Task: estimate the HSE result for a pair made of Ge substituting for Al and C substituting for Al in alpha-Al$_{2}$O$_{3}$ in No. 167 (charge +1, spin 1/2, about C3 symmetry, nucleus: Al with 6 O at 1.79 to 2.16 Å, 3.14 Å from the atom with the most spin, mean of 3 alike).
Answer: quadrupole coupling eQVzz/h of ²⁷Al 6.84 MHz, field-gradient asymmetry η 0.55, net spin on the atom (in its Voronoi cell) 0.007 electrons, net s spin on the atom (in its PAW sphere) 0.002 electrons, net p spin on the atom (in its PAW sphere) 0.002 electrons and net d spin on the atom (in its PAW sphere) 0.001 electrons